Bi5Fe2O12 in C2/m by r2SCAN, with independent particles → thin-film extinction coefficient (k) at λ = 365 nm 0.73, index of refraction of the film at 365 nm 2.46
Sc4Pt2In5 in P2/m by r2SCAN, with independent particles → thin-film extinction coefficient (k) at λ = 365 nm 2.63, index of refraction of the film at 365 nm 2.52
Zr4NbTe4 in I4/m by r2SCAN, with independent particles → thin-film extinction coefficient (k) at λ = 365 nm 1.71, index of refraction of the film at 365 nm 2.49
Ca2Co3O8 in P-1 by r2SCAN+U with the gap of HSE06, with independent particles → thin-film extinction coefficient (k) at λ = 365 nm 0.66, index of refraction of the film at 365 nm 3.15
CaIn2 in P63/mmc by r2SCAN, with independent particles → thin-film extinction coefficient (k) at λ = 365 nm 3.34, index of refraction of the film at 365 nm 1.89
alpha-strontium phosphate in R-3m by r2SCAN with the gap of HSE06, with independent particles → thin-film extinction coefficient (k) at λ = 365 nm 0.00, index of refraction of the film at 365 nm 1.75
Nb3Fe8Al in P3m1 by r2SCAN, with independent particles → thin-film extinction coefficient (k) at λ = 365 nm 3.28, index of refraction of the film at 365 nm 2.85
KGd2CuSe4 in Cmcm by r2SCAN with the gap of HSE06, with independent particles → thin-film extinction coefficient (k) at λ = 365 nm 0.55, index of refraction of the film at 365 nm 3.19